According to r2SCAN meta-GGA, monoclinic calcium vanadium oxide CaV2O6 (space group C2/c) (at 300 K) has a median heat-carrier lifetime in the most thermally conductive direction of 1.6 ps.

At the r2SCAN meta-GGA level, monoclinic AgRu(SO4)2 (space group C2/m) (at 300 K) shows a median heat-carrier lifetime in the most thermally conductive direction of 0.84 ps.

According to r2SCAN meta-GGA, monoclinic Cu2SO4 (space group C2/c) (at 300 K) has a median heat-carrier lifetime in the most thermally conductive direction of 1.6 ps.

At the r2SCAN meta-GGA level, alpha-Cu2P2O7 (at 300 K) shows a median heat-carrier lifetime in the most thermally conductive direction of 3.6 ps.

At the r2SCAN+rVV10 level, Mn3PtS8 (space group R-3m) (at 600 K) shows a median heat-carrier lifetime in the least thermally conductive direction of 26 ps.

According to r2SCAN meta-GGA, monoclinic RbC4O2N2H3S (space group C2/m) (at 300 K) has a median heat-carrier lifetime in the least thermally conductive direction of 3.6 ps.

According to r2SCAN+U, Na2Ni(SeO4)2·2H2O (space group P-1) (at 300 K) has a median phonon lifetime (heat-carrying modes) of 4.2 ps.

According to r2SCAN meta-GGA, cubic calcium ruthenium hydride Ca2RuH6 (space group Fm-3m) (at 300 K) has a median phonon lifetime (heat-carrying modes) of 12 ps.

At the r2SCAN meta-GGA level, triclinic Ti2O(PO4)2 (space group P-1) (at 300 K) shows a median heat-carrier lifetime in the least thermally conductive direction of 3.3 ps.

At the r2SCAN meta-GGA level, CaCuSi4O10 (space group P4/ncc) (at 300 K) shows a median heat-carrier lifetime in the most thermally conductive direction of 1.5 ps.

According to r2SCAN+U, SrCrSi4O10 (space group P4/ncc) (at 300 K) has a median heat-carrier lifetime in the least thermally conductive direction of 2.0 ps.

According to r2SCAN meta-GGA, Ca4(CN2)N2 (space group Pnma) (at 300 K) has a median heat-carrier lifetime in the least thermally conductive direction of 6.2 ps.

At the r2SCAN+rVV10 level, monoclinic Ni(SCN)2 (space group C2/m) (at 300 K) shows a median heat-carrier lifetime in the least thermally conductive direction of 19 ps.

According to r2SCAN meta-GGA, monoclinic ZnH2Se2O8 (space group P21/c) (at 300 K) has a median phonon lifetime (heat-carrying modes) of 4.4 ps.

According to r2SCAN meta-GGA, α-NaVO3 (space group C2/c) (at 300 K) has a median heat-carrier lifetime in the least thermally conductive direction of 2.2 ps.

At the r2SCAN+U level, eldfellite (NaFe(SO4)2) (at 300 K) shows a median heat-carrier lifetime in the most thermally conductive direction of 1.5 ps.

At the r2SCAN meta-GGA level, monoclinic SrVHTeO6 (space group P21/c) (at 300 K) shows a median heat-carrier lifetime in the most thermally conductive direction of 4.5 ps.

At the r2SCAN meta-GGA level, orthorhombic lanthanum tantalum oxide LaTa3O9 (space group Pnma) (at 300 K) shows a median heat-carrier lifetime in the least thermally conductive direction of 2.4 ps.